- ordered Mg0.75Zn0.25Se (No. 166): BEEF-vdW direction-averaged hole mass mh (harmonic mean) 0.636 m₀
- lithium hydroselenide (No. 40): DFT-LDA static dielectric constant 5
- Ac2MgO4 (No. 139): N12 single-crystal elastic constant C13 96.80 GPa, single-crystal elastic constant C33 246.7 GPa, single-crystal elastic constant C44 80.76 GPa, Hill-averaged Poisson ratio 0.261, aggregate compressional wave velocity VP 5.264 km s⁻¹, polycrystalline shear wave velocity 2.995 km s⁻¹
- CuPt-ordered In0.5Al0.5P (No. 160), biaxially strained by -2% in the (0001) plane: DFT (r2SCAN) strain along the (0001) plane normal 1.109 %